Calculated properties

rhombohedral Mg2Pt3O6(OH)4 in No. 148; r²SCAN; shear modulus 27 GPa; Young's modulus 69 GPa
triclinic Hf5W3O19 in No. 2; r²SCAN; shear modulus 50 GPa; Young's modulus 137 GPa
tetragonal CePd4Al8 in No. 139; r²SCAN; shear modulus 75 GPa; Young's modulus 187 GPa
rhombohedral Mg8AlV15O32 in No. 166; r2SCAN+U; shear modulus 72 GPa; Young's modulus 191 GPa
orthorhombic Ba2NiGe2 in No. 57; r²SCAN; shear modulus 14 GPa; Young's modulus 38 GPa
monoclinic Pb2Mn3O8 in No. 12; r2SCAN+U+rVV10; shear modulus 39 GPa; Young's modulus 101 GPa
cubic GeSe2 in No. 227; r2SCAN+rVV10; shear modulus 24 GPa; Young's modulus 63 GPa [observed: GeSe2 (amorphous): shear modulus 10 GPa, Young's modulus 27.5 GPa]
Tl2TaV5O16 in Pm; r²SCAN; shear modulus 13 GPa; Young's modulus 33 GPa
cubic Fe3Ni4Al8 in No. 221; r²SCAN; shear modulus 96 GPa; Young's modulus 235 GPa
orthorhombic ZrNbGa4 in No. 63; r²SCAN; shear modulus 72 GPa; Young's modulus 180 GPa
triclinic NiFeTi3Mo17S39 in No. 1; r²SCAN; shear modulus 32 GPa; Young's modulus 80 GPa
orthorhombic PtGeTe in No. 29; r2SCAN+rVV10; shear modulus 74 GPa; Young's modulus 186 GPa